Calculated properties

Compound; Case; Functional; Remark; Result
amorphous In-Ga mixed oxide with a molar In-to-Ga ratio of 1:1; "Ga atom (bonded to 4 O; 2.55 Å from the defect) at interstitial H (charge -1; as a hydroxyl; nearest metals Ga at 2.3 Å, Ga at 2.6 Å, In at 2.6 Å, In at 2.9 Å and Ga at 3.1 Å)"; r²SCAN; "such values missed their lab check; a learned potential made the glass; metals trap two of the electrons, and in HSE06 such forms are almost never as stable as charge +1; includes a lasting rearrangement of the glass"; "⁷¹Ga C_Q 14.0 MHz; EFG asymmetry parameter η 0.42"
amorphous indium gallium zinc oxide with an atomic ratio of In:Ga:Zn = 1:4:1; Ga atom (bonded to 5 O at 1.89 to 1.99 Å), melt-quench model no. 3, without defects; LAK on r2SCAN geometries; "such values missed their lab check; a learned potential made the glass"; ⁷¹Ga C_Q 24.6 MHz
amorphous Ga-Zn mixed oxide with a molar Ga-to-Zn ratio of 1:2; Ga atom (bonded to 5 O at 1.88 to 2.01 Å), melt-quench model no. 3, without defects; r2SCAN with semicore states; "such values missed their lab check; a learned potential made the glass"; ⁷¹Ga C_Q 5.5 MHz
amorphous Ga2O3; "Ga atom (with a share of the trapped electrons; neighbours O at 1.91, 1.93 and 1.95 Å; nearest metal Ga at 2.45 Å; 1.14 Å from the defect) at an O vacancy with one H 2.5 Å away (charge -1; as H on metal; the missing O was bonded to 3 Ga; the metals nearest to the vacant site are Ga at 1.1 Å, Ga at 1.6 Å, Ga at 2.5 Å, Ga at 3.1 Å and Ga at 3.4 Å)"; r²SCAN; "such values missed their lab check; a learned potential made the glass; metals trap two of the electrons"; "⁷¹Ga C_Q -15.6 MHz; EFG asymmetry parameter η 0.63"